1. freestanding (011)-oriented ZrO2 thin film 4 cation layers thick, cut from the ferroelectric orthorhombic Pca2_1 phase, P along c, adsorption of 1 OH⁻ on the P+ surface and 1 H⁺ on the P− surface per 38 Å²: one-shot HSE06 on r2SCAN+rVV10 orbitals and geometries (remark: not checked against measurements) surface formation energy (mean of both faces, relative to the crystal and free H2O at 0 K) 0.94 J m-2, E_form from bulk monoclinic P21/c and free molecular H2O at 0 K 620.1 meV per cation, energy of the parent bulk crystal relative to the bulk monoclinic (P21/c) phase 62.4 meV per cation
2. isolated slab with 6 metal-atom layers built from bulk P21/c Hf0.5Zr0.5O2 in the (001) orientation, alternating planes of hafnium and zirconium, subjected to a biaxial strain of +1.5%, pristine surfaces: r2SCAN+rVV10 (remark: not checked against measurements) surface formation energy (mean of both faces, relative to the equally strained crystal) 1.96 J m-2, ΔE vs. unstrained bulk m-phase (P21/c) 579.7 meV per cation, energy of the equally strained parent crystal relative to the unstrained bulk monoclinic (P21/c) phase 21.1 meV per cation, absolute value of the vacuum-level discontinuity across the film 0.08 eV
3. free-standing (112) slab of tetragonal (P42/nmc) HfO2 with 8 cation layers, orientation given for a 3.6 × 3.6 × 5.2 Å bulk cell, each surface carrying 3 adsorbed H2O per 36 Å²: LDA on r2SCAN+rVV10 geometries (remark: the same calculation in r2SCAN+rVV10 missed its lab check; it may have no barrier to the lower form; only metastable) surface formation energy (mean of both faces, relative to the crystal and free H2O at 0 K) -0.40 J m-2, binding energy per adsorbed H2O relative to the pristine film (negative for favorable binding) -1.753 eV